Computed values

## RbTa(PO4)2 (C2/m)
r²SCAN results
cohesive energy per atom with spin-orbit coupling (SOC): 5.82 eV per atom

## Ca4Hf4O11 (Pm)
r²SCAN results
cohesive energy per atom with spin-orbit coupling (SOC): 6.82 eV per atom

## pyrite-type OsS2
r²SCAN results
cohesive energy per atom with spin-orbit coupling (SOC): 5.03 eV per atom
measured: cohesive energy 5.11 eV per atom (heats of formation)

## ZnHfN2 (I41/amd)
r²SCAN results
cohesive energy per atom with spin-orbit coupling (SOC): 5.38 eV per atom

## ZrW2O8 (Pmn21)
r²SCAN results
cohesive energy per atom with spin-orbit coupling (SOC): 6.60 eV per atom

## Hf2N2S (Immm)
r²SCAN results
cohesive energy per atom with spin-orbit coupling (SOC): 6.86 eV per atom

## 6R-TaS2 (R3m)
r²SCAN+rVV10 results
cohesive energy per atom with spin-orbit coupling (SOC): 5.87 eV per atom
measured: TaS2 (phase not stated): cohesive energy 5.87 eV per atom

## Ta12WO33 (C2)
r²SCAN results
cohesive energy per atom with spin-orbit coupling (SOC): 7.19 eV per atom

## MgTa2N4 (Cmcm)
r²SCAN results
cohesive energy per atom with spin-orbit coupling (SOC): 6.33 eV per atom